We ran rev-vdW-DF2 on the band of the rock of SiH3 bonded to Ge (4 modes per cell) at the reacting site after the step Si2H6(g) → SiH3* + SiH3* (at neighbouring atoms of two dimers in one row (bare Ge and bare Ge)) on otherwise H-terminated Si(001)-2×1 (2.4 nm² cell) (remark: the product may have lower forms) and found that its harmonic wavenumber (intensity-weighted mean) is 486 cm-1.

When the band of the symmetric C-H stretch of CH3 bonded to N (4 modes per cell) at the reacting site before the step O-Hf(C5H5)(NMe2)2* → O-HfH(C5H5)(NMe2)* + MeN=CH2 (earlier: HfCp(NMe2)3 binds at O-H and loses NMe2 as HNMe2) on α-cristobalite SiO2(101) with 4.9 single silanols per nm² (1.6 nm² cell) is calculated with PBEsol (remark: such values missed their lab check in r2SCAN+rVV10), the harmonic wavenumber (intensity-weighted mean) is 2887 cm-1.